Al3Ga5P2As6 (Pm), Si atom occupying a Ga lattice site (Si_Ga) (site 5 of 5), 1/10 substitution by r²SCAN => lattice constant a 6.845 Å, b-axis lattice constant 4.006 Å, c 13.10 Å, average distance from the impurity site to the 4 nearest atoms 2.367 Å, change in average atomic volume -0.342 %